Simulation summary

compound; space group; case; functional; net spin magnetisation per cell [μB]; maximum spin magnetic moment on a single atom [μB]
rhombohedral HfLi8O6; R-3, No. 148; substitutional N impurity at the O site, N doping level: 16.7%; PBEsol; 1; 0.867
CsCaH3; R-3m; neutral Ca vacancy, under -1% of biaxial strain in the (111) plane (on the ordered crystal's own axes), 45-atom cell; LDA; 2; 0.182